Calculated properties

crystal & case & theory & remark & result \\
\hline
amorphous HfO2 with 6.7 OH per nm² & reaction Hf(NMe2)4 → HfC8H24N4(H)* (in which the surface's O-H bond parts, with what it took from the surface in brackets; Hf(NMe2)4 = tetrakis(dimethylamido)hafnium) at a full inhibitor layer of benzoic acid (bound by PhCOOH + OH* → C7H5O2* + H2O; 5.0 per nm²), 1.19 nm² cell & r2SCAN+rVV10 & not checked against measurements; a surface atom is drawn up, over an unknown barrier; from a constrained structure, not a true saddle; one patch of a glass that a learned potential made & E_TS relative to the separated reactants 3.17 eV; reaction barrier from the adsorbed state 3.91 eV \\
clean Ru(0001) & reaction CoCp2 → C10H9Co* + H* (by C-H scission; CoCp2 = bis(cyclopentadienyl)cobalt) at a full inhibitor layer of acetylacetone (enol) (bound by Hacac → C5H7O2* + ½ H2; 2.5 per nm²), less one molecule per cell,, 1.57 nm² cell & r2SCAN+rVV10 & not checked against measurements & E_TS relative to the separated reactants -0.95 eV; reaction barrier from the adsorbed state 0.16 eV; shift of the transition-state energy by the inhibitor, inhibited less uninhibited surface, each at its best site 0.66 eV; energy of the adsorbed products relative to the separated reactants -1.39 eV \\
clean TiN(100) surface & reaction MoO2Cl2 → MoO2Cl* + Cl* at a full inhibitor layer of iodoethane (bound by EtI → C2H5* + I*; 1.7 per nm²), 1.78 nm² cell, gas at 10 Pa & transition-state theory on r2SCAN+rVV10 & not checked against measurements; the product can fall back, so it assumes a further step that takes 1 s; with estimated vibrations & log10 of the site-normalised net rate (s⁻¹) at 250 °C, parallel reactions not considered -1.0; log10 of the site-normalised net rate (s⁻¹) at 400 °C, parallel reactions not considered -0.5; log10 of the site-normalised net rate (s⁻¹) at 550 °C, parallel reactions not considered -0.2 \\
clean W(110) & reaction [C8H17S]* + MoCl5 → Cl* + [C8H17S]MoCl4 at a full inhibitor layer of 1-octanethiol (bound by OctSH → C8H17S* + ½ H2; 6.1 per nm²), 1.48 nm² cell, gas at 10 Pa & transition-state theory on optB88-vdW//r2SCAN+rVV10 & not checked against measurements; a higher saddle may lie on the way; from a constrained structure, not a true saddle; the adsorbed precursor is ionized, so this holds only at about one per cell; the top may be a constrained point on the way into the layer; with estimated vibrations & Arrhenius activation energy referenced to the adsorbed state at 400 °C 3.36 eV; log10[k(400 °C)/s⁻¹] for the adsorbed precursor state reacting -13.8 \\
amorphous SiO2 surface with an OH density of 4.1 nm⁻² & reaction O-H* + MoO2Cl2 → O-MoO2Cl* + HCl at a full inhibitor layer of phenylphosphonic acid (bound by PhPO3H2 + OH* → PC6H6O3* + H2O; 3.4 per nm²), less one molecule per cell,, 1.45 nm² cell, gas at 10 Pa & transition-state theory on HSE06-D3(BJ)//r2SCAN+rVV10 & not checked against measurements; one patch of a glass that a learned potential made; the slab has a lower form; with estimated vibrations & log10 of the site-normalised net rate (s⁻¹) at 250 °C, parallel reactions not considered -1.9; log10 of the site-normalised net rate (s⁻¹) at 400 °C, parallel reactions not considered -1.1; log10 of the site-normalised net rate (s⁻¹) at 550 °C, parallel reactions not considered -1.0 \\
bare Cu(111) & reaction Ru(PhEt)(Et-chd) → Ru(PhEt)* + Et-chd* (Ru(PhEt)(Et-chd) = (1-ethyl-1,4-cyclohexadiene)(ethylbenzene)ruthenium) at a full inhibitor layer of acetylacetone (enol) (bound by Hacac → C5H7O2* + ½ H2; 2.7 per nm²), 1.48 nm² cell, gas at 10 Pa & transition-state theory on r2SCAN+rVV10 & not checked against measurements; a spectator ligand has slipped on or left its metal; an unconfirmed saddle; the inhibitors move aside, over an unknown barrier; with estimated vibrations & log10(ν / s⁻¹) of the reaction out of the adsorbed state at 250 °C 15.9; log10[k(250 °C)/s⁻¹] for the adsorbed precursor state reacting -7.4 \\